Computed values

Formula & System & Method & Remark & ¹⁷O NMR quadrupolar coupling parameter C_Q [MHz] \\
\hline
amorphous 4:1:1 indium-gallium-zinc oxide & O atom (bonded to 3 In and 1 Ga; 3.82 Å from the defect) at an O vacancy (charge +2; the missing O was bonded to 3 In and 1 Zn; nearest metals In at 2.4 Å, In at 2.4 Å, In at 2.5 Å, Zn at 2.5 Å and Zn at 3.2 Å) & LAK on r2SCAN geometries & such values missed their lab check; a learned potential made the glass & 2.08 \\
a-InGaZnO$_{4}$ (cooling rate 3 K/ps) & O atom (bonded to 1 In, 1 Ga and 1 Zn; 3.00 Å from the defect) at an O vacancy (charge +2; the missing O was bonded to 2 In and 1 Ga; nearest metals In at 2.5 Å, In at 2.6 Å, Ga at 2.6 Å, Ga at 3.2 Å and Zn at 3.2 Å) & LAK on r2SCAN geometries & such values missed their lab check; a learned potential made the glass & 5.89 \\
amorphous 1:2:1 indium-gallium-zinc oxide & O atom (bonded to 1 In, 2 Ga and 1 Zn at 1.95 to 2.16 Å), quenched sample no. 3, free of defects & HSE06 on r2SCAN geometries & such values missed their lab check; a learned potential made the glass & 2.47 \\
amorphous 2:1:1 indium-gallium-zinc oxide & O atom (bonded to 1 In and 2 Ga; 3.46 Å from the defect) at an O vacancy (charge 0; the missing O was bonded to 3 In and 1 Ga; nearest metals In at 1.8 Å, Ga at 1.9 Å, In at 2.6 Å, In at 3.4 Å and In at 3.6 Å) & HSE06 on r2SCAN geometries & such values missed their lab check; a learned potential made the glass & 6.02 \\
a-In-Ga-O (cation ratio In:Ga = 1:2) & O atom (bonded to 3 In and 1 Ga at 1.94 to 2.27 Å), quenched sample no. 2, free of defects & r2SCAN with semicore states & such values missed their lab check; a learned potential made the glass & -2.20 \\
amorphous In-Ga-Zn oxide (In:Ga:Zn = 1:1:2) & O atom (bonded to 2 In and 2 Zn at 1.93 to 2.24 Å), defect-free, quenched sample 5 & LAK on r2SCAN geometries & such values missed their lab check; a learned potential made the glass & 2.17 \\
amorphous Ga2O3 & O atom (bonded to 3 Ga at 1.85 to 1.89 Å), defect-free, quenched sample 2 & LAK on r2SCAN geometries & such values missed their lab check; a learned potential made the glass & 4.95 \\
amorphous 10:1:1 indium-gallium-zinc oxide & O atom (bonded to 4 In; 3.55 Å from the defect) at interstitial H (charge +1; as a hydroxyl; nearest metals Zn at 2.4 Å, In at 2.6 Å, Ga at 2.6 Å, In at 2.7 Å and In at 2.8 Å) & LAK on r2SCAN geometries & such values missed their lab check; a learned potential made the glass & -2.69 \\